| Crystal | Space group | Theory | Result |
|---|---|---|---|
| Ba2ZnUO6 | Fm-3m | r²SCAN | occupation n_5p per Ba atom 5.9; centre of gravity of the occupied Ba 5p states with respect to the top of the valence band -11.18 eV; occupation n_3d per Zn atom 9.9; centre of gravity of the occupied Zn 3d states with respect to the top of the valence band -4.51 eV; occupation n_6d per U atom 1.9; centre of gravity of the occupied U 6d states with respect to the top of the valence band -3.36 eV |
| TaBe12 | I4/mmm | r²SCAN | occupation n_5d per Ta atom 3.9; tantalum 5d band centre (filled states only, Fermi level at zero) -2.63 eV |
| orthorhombic CuScSnS₃ | Cmcm, orthorhombic | r²SCAN | occupation n_3d per Cu atom 9.7; centre of gravity of the occupied Cu 3d states with respect to the top of the valence band -2.47 eV; occupation n_3d per Sc atom 1.7; occupation n_5s per Sn atom 1.9; centre of gravity of the occupied Sn 5s states with respect to the top of the valence band -5.92 eV; occupation n_5p per Sn atom 1.5 |
| orthorhombic Y₃SnS₆ | Cmc2₁, orthorhombic | r²SCAN | occupation n_4d per Y atom 1.7; occupation n_5s per Sn atom 1.5; tin 5s band centre (filled states only, Fermi level at zero) -7.15 eV; occupation n_5p per Sn atom 1.9; occupation n_3p per S atom 4.7; sulfur 3p band centre (filled states only, Fermi level at zero) -3.17 eV |
| orthorhombic HfTiFe | Imma, orthorhombic | r²SCAN | occupation n_5d per Hf atom 3.1; hafnium 5d band centre (filled states only, Fermi level at zero) -1.62 eV; occupation n_3d per Ti atom 3.0; titanium 3d band centre (filled states only, Fermi level at zero) -1.47 eV; occupation n_3d per Fe atom 6.8; iron 3d band centre (filled states only, Fermi level at zero) -2.12 eV |
| As8Te3 | R-3m | r2SCAN+rVV10 | occupation n_4s per As atom 1.8; arsenic 4s band centre (filled states only, Fermi level at zero) -11.23 eV; occupation n_4p per As atom 3.1; arsenic 4p band centre (filled states only, Fermi level at zero) -4.26 eV; occupation n_5s per Te atom 1.9; tellurium 5s band centre (filled states only, Fermi level at zero) -11.75 eV |
| trigonal Rb₃Cr₂SnBr₉ | P3̄m1, trigonal | r2SCAN+U+rVV10 | occupation n_5p per Sn atom 1.6; occupation n_4p per Br atom 5.5; bromine 4p band centre (filled states only, Fermi level at zero) -3.53 eV |
| rhombohedral Ca₂AgN | R3m, rhombohedral | r²SCAN | occupation n_4d per Ag atom 9.9; silver 4d band centre (filled states only, Fermi level at zero) -4.71 eV; occupation n_2p per N atom 4.8; nitrogen 2p band centre (filled states only, Fermi level at zero) -1.75 eV |
| triclinic Mn₃Fe₉C₄ | P1, triclinic | r²SCAN | occupation n_3d per Mn atom 5.7; manganese 3d band centre (filled states only, Fermi level at zero) -2.43 eV; occupation n_3d per Fe atom 6.7; iron 3d band centre (filled states only, Fermi level at zero) -2.76 eV; occupation n_2p per C atom 3.5; carbon 2p band centre (filled states only, Fermi level at zero) -5.43 eV |
| rhombohedral Sr₂MgNi₁₆ | R3m, rhombohedral | r²SCAN | occupation n_3d per Ni atom 8.9; nickel 3d band centre (filled states only, Fermi level at zero) -2.01 eV |
| monoclinic Ba₇Ir₆O₁₉ | C2/m, monoclinic | r²SCAN | occupation n_5p per Ba atom 5.9; centre of gravity of the occupied Ba 5p states with respect to the top of the valence band -12.23 eV; occupation n_5d per Ir atom 6.7; centre of gravity of the occupied Ir 5d states with respect to the top of the valence band -4.05 eV; occupation n_2p per O atom 5.0; centre of gravity of the occupied O 2p states with respect to the top of the valence band -4.05 eV |
| LiPtF5 | C2/c | r²SCAN | occupation n_5d per Pt atom 7.3; centre of gravity of the occupied Pt 5d states with respect to the top of the valence band -3.56 eV; occupation n_2p per F atom 5.6; centre of gravity of the occupied F 2p states with respect to the top of the valence band -3.60 eV |
| triclinic VI₂·2H₂O | P1̄, triclinic | r2SCAN+U+rVV10 | occupation n_5p per I atom 5.5; centre of gravity of the occupied I 5p states with respect to the top of the valence band -2.50 eV |
| monoclinic ordered Rb₁.₅Li₀.₅PaS₃ | C2/m, monoclinic | r2SCAN+rVV10 | occupation n_4p per Rb atom 6.0; centre of gravity of the occupied Rb 4p states with respect to the top of the valence band -12.15 eV; occupation n_6d per Pa atom 2.4; occupation n_5f per Pa atom 1.8; centre of gravity of the occupied Pa 5f states with respect to the top of the valence band -1.24 eV; occupation n_3p per S atom 4.8 |
| SrCoSb2 | P21/m | r2SCAN+rVV10 | occupation n_3d per Co atom 7.9; cobalt 3d band centre (filled states only, Fermi level at zero) -2.27 eV; occupation n_5s per Sb atom 1.7; antimony 5s band centre (filled states only, Fermi level at zero) -9.42 eV; occupation n_5p per Sb atom 3.9; antimony 5p band centre (filled states only, Fermi level at zero) -2.79 eV |
| rhombohedral K₈OI₃Br₃ | R3̄m, rhombohedral | r2SCAN+rVV10 | occupation n_4p per Br atom 5.8; centre of gravity of the occupied Br 4p states with respect to the top of the valence band -3.00 eV |
| Sc2Se | Pnma | r²SCAN | occupation n_3d per Sc atom 2.0; scandium 3d band centre (filled states only, Fermi level at zero) -1.61 eV; occupation n_4p per Se atom 4.7; selenium 4p band centre (filled states only, Fermi level at zero) -5.13 eV |
| tetragonal LaAg₆Al₂ | P4/mmm, tetragonal | r²SCAN | occupation n_5d per La atom 2.2; lanthanum 5d band centre (filled states only, Fermi level at zero) -1.92 eV; occupation n_4f per La atom 0.1; lanthanum 4f band centre (filled states only, Fermi level at zero) -1.65 eV; occupation n_4d per Ag atom 9.8; silver 4d band centre (filled states only, Fermi level at zero) -4.94 eV |
| Na6UMo4O18 | P-1 | r²SCAN | occupation n_6d per U atom 1.7; centre of gravity of the occupied U 6d states with respect to the top of the valence band -3.24 eV; occupation n_5f per U atom 2.6; centre of gravity of the occupied U 5f states with respect to the top of the valence band -1.70 eV; occupation n_4d per Mo atom 3.4; centre of gravity of the occupied Mo 4d states with respect to the top of the valence band -3.32 eV |
| Ba3Zn2In3 | Cmcm | r²SCAN | occupation n_5p per Ba atom 6.0; barium 5p band centre (filled states only, Fermi level at zero) -14.14 eV; occupation n_3d per Zn atom 10; zinc 3d band centre (filled states only, Fermi level at zero) -7.27 eV; occupation n_5s per In atom 1.6; indium 5s band centre (filled states only, Fermi level at zero) -5.09 eV |
| triclinic C₁₃H₁₄N₂O₃S | P1̄, triclinic | r2SCAN+rVV10 | occupation n_2p per N atom 3.5; centre of gravity of the occupied N 2p states with respect to the top of the valence band -6.11 eV; occupation n_3p per S atom 4.4; centre of gravity of the occupied S 3p states with respect to the top of the valence band -1.52 eV |
| monoclinic Ba₃Ag₃Sn | C2/m, monoclinic | r²SCAN | occupation n_5p per Ba atom 6.0; barium 5p band centre (filled states only, Fermi level at zero) -14.27 eV; occupation n_4d per Ag atom 9.9; silver 4d band centre (filled states only, Fermi level at zero) -4.81 eV; occupation n_5s per Sn atom 1.7; tin 5s band centre (filled states only, Fermi level at zero) -6.94 eV |
| B20 MnSi | P213 | r²SCAN | occupation n_3d per Mn atom 6.0; manganese 3d band centre (filled states only, Fermi level at zero) -2.38 eV; occupation n_3p per Si atom 2.9; silicon 3p band centre (filled states only, Fermi level at zero) -4.65 eV |
| tetragonal Sr₂Au₃GaGe₄ | P4̄m2, tetragonal | r²SCAN | occupation n_5d per Au atom 9.6; gold 5d band centre (filled states only, Fermi level at zero) -5.24 eV; occupation n_4s per Ga atom 1.2; gallium 4s band centre (filled states only, Fermi level at zero) -6.48 eV; occupation n_4p per Ga atom 2.2; gallium 4p band centre (filled states only, Fermi level at zero) -4.35 eV |